ZrSc2S3 [P63/mmc, No. 194], neutral scandium vacancy (V_Sc), 36-atom supercell, referenced to the pure elements / DFT (PBEsol) / defect formation enthalpy ΔH_f: 1.21 eV
YbZn2As2 [P-3m1], (11-20) surface, 6.2 Å film / r2SCAN+SOC (remark: doubtful: it includes the strain energy of another functional's geometry) / surface energy per unit area: 0.84 J/m^2